Computed values

Compound, Space group, Case, Functional, Result
trigonal Hf2O, P-3m1, on the lattice of Ti2O, DFT (LDA), N(E) within ~0.2 eV of EF 0.249 states/eV per atom; Fermi-surface average of vF 5.704 10⁵ m/s
ScPtCu2, P4/mmm, at 10 GPa, AM05, N(E) within ~0.2 eV of EF 0.632 states/eV per atom; Fermi-surface average of vF 4.028 10⁵ m/s
orthorhombic V2Al, Cmcm, -, optB86b-vdW, N(E) within ~0.2 eV of EF 0.908 states/eV per atom
hexagonal Ag5In, P-6m2, -, optPBE-vdW, N(E) within ~0.2 eV of EF 0.286 states/eV per atom
cubic ScZrRuZn, F-43m, -, DFT-PBEsol, N(E) within ~0.2 eV of EF 0.722 states/eV per atom; modulus of rigidity (Hill average) 40.70 GPa; Young's modulus (Voigt–Reuss–Hill average) 111.1 GPa; elastic stiffness c11 177.4 GPa; elastic stiffness c12 116.8 GPa; elastic stiffness c44 49.57 GPa
cubic perovskite BaNbO3, Pm-3m, -, DFT-HSE06, N(E) within ~0.2 eV of EF 0.202 states/eV per atom
rhombohedral AgInSe2, R3m, -, DFT-r2SCAN, N(E) within ~0.2 eV of EF 0.156 states/eV per atom; Fermi-surface average of vF 2.850 10⁵ m/s; structural energy difference relative to the I-42d form 83.35 meV per atom
orthorhombic TiVWSi6, Fmm2, -, optB88-vdW, N(E) within ~0.2 eV of EF 0.307 states/eV per atom
tetragonal Zr6WPt, I4/mmm, -2.4% uniaxial strain along [110], GAM, N(E) within ~0.2 eV of EF 1.266 states/eV per atom; energy relative to the unstrained structure 5.266 meV per atom; σ_uniaxial (tensile > 0) -3.248 GPa
monoclinic VMoSi4, C2/m, -, WC, N(E) within ~0.2 eV of EF 0.354 states/eV per atom
MoAl, Cmcm, -, DFT-HSE06, N(E) within ~0.2 eV of EF 0.584 states/eV per atom; Fermi-surface average of vF 4.374 10⁵ m/s
rhombohedral In3AlSb2As2, R3m, -1.2% biaxial strain in the (0001) plane, DFT-HSE06, N(E) within ~0.2 eV of EF 0.022 states/eV per atom; energy relative to the unstrained structure 3.032 meV per atom; half-trace of the in-plane stress tensor (compression negative) -1.360 GPa
tetragonal Sc2ZnGa, P4/mmm, -, DFT-r2SCAN, "N(E) within ~0.2 eV of EF 0.607 states/eV per atom; Fermi-surface average of vF 3.852 10⁵ m/s; Drude plasma energy ħω_p averaged over directions 3.953 eV; unscreened plasma energy in the basal plane 3.952 eV; ħω_p,c 3.954 eV; direction-averaged ρλ 14.29 10⁻¹⁶ Ω m²"
rhombohedral Ta2B, R3m, -, DFT-PBEsol, "N(E) within ~0.2 eV of EF 0.616 states/eV per atom; Drude plasma energy ħω_p averaged over directions 3.801 eV; unscreened plasma energy in the basal plane 4.530 eV; ħω_p,c 1.514 eV; direction-averaged ρλ 13.55 10⁻¹⁶ Ω m²; ρλ figure of merit for basal-plane transport 9.775 10⁻¹⁶ Ω m²"
cubic ZrAuCuAl, F-43m, on the lattice of ZrNiCuAl, rSCAN, N(E) within ~0.2 eV of EF 0.309 states/eV per atom
tetragonal Pd2Cu2Zn, I4/mmm, -, SCAN, N(E) within ~0.2 eV of EF 0.239 states/eV per atom